Task: estimate the hybrid DFT (HSE06) result for a near-interface Ge dangling bond with two Si and one Ge back-bonds at SiO$_{2}$ on strain-relaxed Si$_{0.25}$Ge$_{0.75}$(001) (1.4 Å from interface 1 on the Si$_{0.25}$Ge$_{0.75}$ side) (remark: one site in one model; one charge is only metastable; this method failed its lab check on Si and SiC).
Answer: (+1/0) charge transition level above the VBM of Si$_{0.25}$Ge$_{0.75}$ -0.04 eV, CTL (+1/0) depth below the Si$_{0.25}$Ge$_{0.75}$ CBM 0.87 eV, Fermi level above the amorphous SiO$_{2}$ VBM at which charge states +1 and 0 have equal formation energy 4.31 eV and E$_{CBM}$(a-SiO$_{2}$) − ε(+1/0) 3.16 eV